Simulation summary

At the r²SCAN level, ZrMn6Fe6 in Cm shows a N_4d(E$_F$) of Zr in states/(eV·Zr atom) of 0.64, a N_3d(E$_F$) of Mn in states/(eV·Mn atom) of 0.35 and a N_3d(E$_F$) of Fe in states/(eV·Fe atom) of 0.43.

At the r²SCAN level, hexagonal Ga$_2$Ni$_4$ScTi in P$\bar{6}$m2 shows an average Bader volume of Sc of 10.5 Å3, an average Bader volume of Ti of 10.1 Å3, an average Bader volume of Ni of 14.8 Å3 and an average Bader volume of Ga of 14.6 Å3.

At the r2SCAN+rVV10 level, monoclinic Br$_2$HgO$_2$Pb$_2$ in C2/m shows a hole effective mass at 22 degrees from the direction perpendicular to the ab plane of 0.81 m0, a hole effective mass along [10$\bar{1}$] of 1.1 m0 and a m$_h$* along b of 1.1 m0.

At the r²SCAN level, Zr5CP3 in P63/mcm shows a spectral width of the indefinite-permittivity range of 0.00 eV and a mean interband ε″ (800–2500 nm) of 38.